Simulation summary

Formula	Case	Method	Remark	Result
amorphous Y2O3	Au on Y's site, mean over sites	DFT-HSE06	this method failed its lab check; a learned potential made the glass	transition level above valence band (0/-1) 2.63 eV; transition level below conduction band (0/-1) 2.57 eV; transition level above valence band (-1/-2) 2.08 eV; transition level below conduction band (-1/-2) 3.12 eV; transition level above valence band (0/-2) 2.35 eV; transition level below conduction band (0/-2) 2.84 eV
melt-quenched amorphous Al₂SiO₅	nitrogen-for-oxygen substitution, mean value for the sites sampled	DFT-r2SCAN	the same calculation in HSE06 failed its lab check; a learned potential made the glass	transition level above valence band (+1/0) 0.28 eV; transition level above valence band (0/-1) 1.61 eV; transition level above valence band (+1/-1) 0.95 eV